First-principles data

AgAu2Ca3PSb2 (space group Amm2) by B1WC (remark: doubtful: it includes the strain energy of another functional's geometry) => excess enthalpy over a mechanical mixture of P-62m Ca3Ag3PSb2 and P-62m Ca3Au3PSb2 -1.965 meV per atom